r²SCAN predicts that monoclinic Mg7Sn5 [No. 12] has an electrons per atom (filled shells, Sn 5s) of 1.7, a band centre from the Fermi level (filled shells, Sn 5s) of -7.42 eV, an electrons per atom (filled shells, Sn 5p) of 3.9 and a band centre from the Fermi level (filled shells, Sn 5p) of -2.38 eV.
r²SCAN predicts that tetragonal ThNiPH [No. 129] has an electrons per atom (filled shells, Th 6d) of 2.7, a band centre from the Fermi level (filled shells, Th 6d) of -4.09 eV, an electrons per atom (filled shells, Th 5f) of 0.6, a band centre from the Fermi level (filled shells, Th 5f) of -2.71 eV, an electrons per atom (filled shells, Ni 3d) of 8.9 and a band centre from the Fermi level (filled shells, Ni 3d) of -2.45 eV.
r²SCAN predicts that tetragonal PrAsO4 [No. 88] has an electrons per atom (filled shells, O 2p) of 4.9 and a band centre from the valence band top (filled shells, O 2p) of -2.04 eV.
r²SCAN predicts that tetragonal ordered Sr0.8Ca0.2O [No. 87] has an electrons per atom (filled shells, O 2p) of 5.4 and a band centre from the valence band top (filled shells, O 2p) of -0.81 eV.
r²SCAN gives monoclinic Hf5NbC5 [No. 12] an electrons per atom (filled shells, Hf 5d) of 2.8, an electrons per atom (filled shells, Nb 4d) of 3.8, an electrons per atom (filled shells, C 2p) of 3.3 and a band centre from the Fermi level (filled shells, C 2p) of -3.59 eV.
r2SCAN+rVV10 gives orthorhombic C17H11AuClN5Pt [No. 36] an electrons per atom (filled shells, N 2p) of 3.5, a band centre from the valence band top (filled shells, N 2p) of -5.46 eV, an electrons per atom (filled shells, H 1s) of 0.7, a band centre from the valence band top (filled shells, H 1s) of -6.47 eV, an electrons per atom (filled shells, Cl 3p) of 5.5 and a band centre from the valence band top (filled shells, Cl 3p) of -2.35 eV.
r²SCAN gives tetragonal Li2Sr2Nb4O13 [No. 139] an electrons per atom (filled shells, Nb 4d) of 2.5, a band centre from the valence band top (filled shells, Nb 4d) of -3.88 eV, an electrons per atom (filled shells, O 2p) of 5.0 and a band centre from the valence band top (filled shells, O 2p) of -2.34 eV.
r2SCAN+rVV10 gives monoclinic PbGdAgSe3 [No. 11] an electrons per atom (filled shells, Gd 4f) of 7.1, a band centre from the valence band top (filled shells, Gd 4f) of -4.68 eV, an electrons per atom (filled shells, Se 4p) of 4.7 and a band centre from the valence band top (filled shells, Se 4p) of -2.07 eV.
r²SCAN predicts that orthorhombic Rb2BiMoO4(PO4) [No. 73] has an electrons per atom (filled shells, Rb 4p) of 6.0, a band centre from the valence band top (filled shells, Rb 4p) of -8.71 eV, an electrons per atom (filled shells, Bi 6s) of 1.9, a band centre from the valence band top (filled shells, Bi 6s) of -7.45 eV, an electrons per atom (filled shells, Bi 6p) of 1.2 and a band centre from the valence band top (filled shells, Bi 6p) of -4.06 eV.
r2SCAN+rVV10 gives tetragonal Ba7InBi2O2 [No. 139] an electrons per atom (filled shells, Ba 5p) of 5.9, a band centre from the Fermi level (filled shells, Ba 5p) of -14.16 eV, an electrons per atom (filled shells, In 5s) of 1.6, a band centre from the Fermi level (filled shells, In 5s) of -4.76 eV, an electrons per atom (filled shells, In 5p) of 3.3 and a band centre from the Fermi level (filled shells, In 5p) of -0.58 eV.
r2SCAN+rVV10 gives monoclinic Ni2VTe2Se [No. 11] an electrons per atom (filled shells, Te 5p) of 4.3, a band centre from the Fermi level (filled shells, Te 5p) of -3.50 eV, an electrons per atom (filled shells, Se 4p) of 4.5 and a band centre from the Fermi level (filled shells, Se 4p) of -3.80 eV.
r²SCAN predicts that monoclinic SrAgScS3 [No. 11] has an electrons per atom (filled shells, Ag 4d) of 9.7, a band centre from the valence band top (filled shells, Ag 4d) of -4.21 eV, an electrons per atom (filled shells, Sc 3d) of 1.6, an electrons per atom (filled shells, S 3p) of 5.0 and a band centre from the valence band top (filled shells, S 3p) of -2.72 eV.
r²SCAN predicts that MgHgS2 [Pmc21] has an electrons per atom (filled shells, Hg 5d) of 10, a band centre from the valence band top (filled shells, Hg 5d) of -5.92 eV, an electrons per atom (filled shells, S 3p) of 5.3 and a band centre from the valence band top (filled shells, S 3p) of -1.96 eV.
r²SCAN predicts that cubic FeIr [No. 221] has an electrons per atom (filled shells, Fe 3d) of 6.4, a band centre from the Fermi level (filled shells, Fe 3d) of -4.26 eV, an electrons per atom (filled shells, Ir 5d) of 8.1 and a band centre from the Fermi level (filled shells, Ir 5d) of -3.84 eV.
r2SCAN+U predicts that Rb2InPuCl6 [P21/c] has an electrons per atom (filled shells, Rb 4p) of 6.0, a band centre from the valence band top (filled shells, Rb 4p) of -10.20 eV, an electrons per atom (filled shells, In 5s) of 1.9, a band centre from the valence band top (filled shells, In 5s) of -2.22 eV, an electrons per atom (filled shells, In 5p) of 0.7 and an electrons per atom (filled shells, Pu 6d) of 1.8.
r²SCAN gives rhombohedral YScMg2Ag4 [No. 166] an electrons per atom (filled shells, Y 4d) of 2.5, a band centre from the Fermi level (filled shells, Y 4d) of -1.93 eV, an electrons per atom (filled shells, Sc 3d) of 2.0, a band centre from the Fermi level (filled shells, Sc 3d) of -1.66 eV, an electrons per atom (filled shells, Ag 4d) of 9.8 and a band centre from the Fermi level (filled shells, Ag 4d) of -5.23 eV.
r2SCAN+U predicts that triclinic Ti4VO8 [No. 1] has an electrons per atom (filled shells, Ti 3d) of 2.1, a band centre from the valence band top (filled shells, Ti 3d) of -4.53 eV, an electrons per atom (filled shells, V 3d) of 3.4, a band centre from the valence band top (filled shells, V 3d) of -1.83 eV, an electrons per atom (filled shells, O 2p) of 4.9 and a band centre from the valence band top (filled shells, O 2p) of -5.10 eV.
r²SCAN predicts that trigonal TiNbSnC [No. 164] has an electrons per atom (filled shells, Sn 5p) of 2.8, a band centre from the Fermi level (filled shells, Sn 5p) of -3.66 eV, an electrons per atom (filled shells, C 2p) of 3.3 and a band centre from the Fermi level (filled shells, C 2p) of -4.20 eV.
r²SCAN gives orthorhombic Y2Mg3Ag [No. 25] an electrons per atom (filled shells, Y 4d) of 2.5, a band centre from the Fermi level (filled shells, Y 4d) of -1.30 eV, an electrons per atom (filled shells, Ag 4d) of 9.8 and a band centre from the Fermi level (filled shells, Ag 4d) of -4.96 eV.
r²SCAN gives Y2Rh3CuGa4 [P-4m2] an electrons per atom (filled shells, Ga 4s) of 1.1, a band centre from the Fermi level (filled shells, Ga 4s) of -7.03 eV, an electrons per atom (filled shells, Ga 4p) of 2.2 and a band centre from the Fermi level (filled shells, Ga 4p) of -3.22 eV.
r²SCAN predicts that monoclinic La4CoSn2 [No. 11] has an electrons per atom (filled shells, La 5d) of 2.1, a band centre from the Fermi level (filled shells, La 5d) of -1.73 eV, an electrons per atom (filled shells, La 4f) of 0.2, a band centre from the Fermi level (filled shells, La 4f) of -1.43 eV, an electrons per atom (filled shells, Co 3d) of 7.9 and a band centre from the Fermi level (filled shells, Co 3d) of -1.99 eV.
r²SCAN gives monoclinic BaNi2S4 [No. 11] an electrons per atom (filled shells, Ba 5p) of 6.0, a band centre from the valence band top (filled shells, Ba 5p) of -12.79 eV, an electrons per atom (filled shells, Ni 3d) of 8.7, a band centre from the valence band top (filled shells, Ni 3d) of -1.45 eV, an electrons per atom (filled shells, S 3p) of 4.7 and a band centre from the valence band top (filled shells, S 3p) of -3.59 eV.
r²SCAN predicts that orthorhombic BaCu2AlS4 [No. 23] has an electrons per atom (filled shells, Ba 5p) of 6.0, a band centre from the Fermi level (filled shells, Ba 5p) of -11.91 eV, an electrons per atom (filled shells, Cu 3d) of 9.6, a band centre from the Fermi level (filled shells, Cu 3d) of -2.06 eV, an electrons per atom (filled shells, Al 3p) of 1.7 and an electrons per atom (filled shells, S 3p) of 5.0.
r2SCAN+rVV10 predicts that tetragonal RbNaPa2S5 [No. 140] has an electrons per atom (filled shells, Rb 4p) of 6.0, a band centre from the Fermi level (filled shells, Rb 4p) of -12.23 eV, an electrons per atom (filled shells, Pa 6d) of 2.5, an electrons per atom (filled shells, Pa 5f) of 1.7, a band centre from the Fermi level (filled shells, Pa 5f) of -1.96 eV and an electrons per atom (filled shells, S 3p) of 4.6.